formula, symmetry, system, functional, remark, energy of substitution [eV]
Ir₂Pt, Cmcm, "cobalt atom occupying a platinum lattice site (CoPt), substitution level 1/12", PET-OMat-S (machine-learned potential), -, -0.15
Ti₁₃Nb₃, Amm2, "tantalum atom occupying a titanium lattice site (TaTi) (site 1 of 7), substitution level 1/26", vdW-DF2, doubtful: it includes the strain energy of another functional's geometry, 0.09
KLi₂SbSe₄, I4̄2m, "bismuth atom occupying a selenium lattice site (BiSe), substitution level 1/16", HSE06 hybrid DFT, doubtful: it includes the strain energy of another functional's geometry, 2.00
Cu₃SbSe₄, P4̄3m, "bismuth atom occupying a selenium lattice site (BiSe), substitution level 1/16", HSE06 hybrid DFT, -, 1.62
PtPd₃Ga₄, R3, "indium atom occupying a palladium lattice site (InPd), substitution level 1/12", PET-OMat-S (machine-learned potential), -, 1.85
Y3MnAl3Si2, P-62m, "Sc substituting for Y, 1 in 9", DFT-LDA, not the ground state; doubtful: it includes the strain energy of another functional's geometry, 0.14
La₂Ni₃Ga₂, P2₁/m, "tin atom occupying a gallium lattice site (SnGa), substitution level 1/8", DFT (PBEsol), -, 0.13
Ga₇AlP₇As, Cm, "antimony atom occupying a phosphorus lattice site (SbP) (site 1 of 7), substitution level 1/14", DFT (PBEsol), -, 1.11
Y₂C₂Se, P1̄, "boron atom occupying a carbon lattice site (BC) (site 2 of 2), substitution level 1/12", r2SCAN meta-GGA, -, 0.51
Zr4RuN2, Cmcm, "Sc substituting for Zr (next to 2 N and 2 Ru), 1 in 16", HSE06 hybrid DFT, -, 0.24
Nb3Au, Pm-3n, "Ga substituting for Au, 1 in 8", DFT (PBEsol), -, -0.58
V₆IrNi, Pm3̄, "cobalt atom occupying a nickel lattice site (Co(Ni)), substitution level 1/4", HSE06 hybrid DFT, -, 0.26
In3Bi3S8, R-3m, "Zn substituting for In (6-fold site), 1 in 6", PET-OMAD-S (machine-learned potential), -, -0.02
WAl₁₂, Im3̄, "silicon atom occupying a tungsten lattice site (SiW), substitution level 1/4", rev-vdW-DF2, doubtful: it includes the strain energy of another functional's geometry, 2.19
Co3Pt2Pd2Ni, P-4m2, "Al substituting for Co (site 3 of 3), 1 in 12", r²SCAN+rVV10, doubtful: it includes the strain energy of another functional's geometry, -2.05
Na2LiTaS4, P-42m, "W substituting for Ta, 1 in 4", DFT-LDA, doubtful: it includes the strain energy of another functional's geometry, 2.49